Crystal & Symmetry & Theory & Result \\
\hline
La$_{3}$Mg$_{3}$Ir$_{2}$Pt & P$\bar{6}$2m & DFT-r2SCAN & EFG tensor eigenvalue V$_{zz}$ for Pt 8.22 ×10²¹ V/m²; η of the EFG at Pt 0.00 \\
MoCrCoIr & Pmmm & DFT-r2SCAN & EFG tensor eigenvalue V$_{zz}$ for Ir 3.41 ×10²¹ V/m²; η of the EFG at Ir 0.88; magnitude of C$_{Q}$(Ir) 67.4 MHz; Ir NQR frequency ν$_{NQR}$ (highest line) 37.8 MHz \\
Pd$_{3}$PtAu$_{6}$ & P2$_{1}$/m & DFT-r2SCAN & EFG tensor eigenvalue V$_{zz}$ for Pt -5.75 ×10²¹ V/m²; η of the EFG at Pt 0.24 \\
HfTi$_{5}$Pt$_{6}$ & Cmmm & DFT-r2SCAN & EFG tensor eigenvalue V$_{zz}$ for Hf -7.27 ×10²¹ V/m²; η of the EFG at Hf 0.10; magnitude of C$_{Q}$(Hf) 592 MHz; Hf NQR frequency ν$_{NQR}$ (highest line) 127 MHz \\
Ti$_{4}$AuSnC$_{2}$ & P$\bar{6}$m2 & DFT-r2SCAN & EFG tensor eigenvalue V$_{zz}$ for Au -38.5 ×10²¹ V/m²; η of the EFG at Au 0.00; magnitude of C$_{Q}$(Au) 509 MHz; Au NQR frequency ν$_{NQR}$ (highest line) 254 MHz \\
AuS$_{3}$Br & P1 & r2SCAN+rVV10 & EFG tensor eigenvalue V$_{zz}$ for Au -41.9 ×10²¹ V/m²; η of the EFG at Au 0.21; magnitude of C$_{Q}$(Au) 554 MHz; Au NQR frequency ν$_{NQR}$ (highest line) 279 MHz \\
RuIr2 & P-3m1 & DFT-r2SCAN & EFG tensor eigenvalue V$_{zz}$ for Ru -0.35 ×10²¹ V/m²; magnitude of C$_{Q}$(Ru) 3.90 MHz; Ru NQR frequency ν$_{NQR}$ (highest line) 1.17 MHz; EFG tensor eigenvalue V$_{zz}$ for Ir 1.42 ×10²¹ V/m²; η of the EFG at Ir 0.00 \\
HgIn$_{4}$I$_{2}$Br$_{2}$ & C2/m & r2SCAN+rVV10 & EFG tensor eigenvalue V$_{zz}$ for Hg 15.4 ×10²¹ V/m²; η of the EFG at Hg 0.87; magnitude of C$_{Q}$(Hg) 144 MHz; Hg NQR frequency ν$_{NQR}$ (highest line) 80.6 MHz \\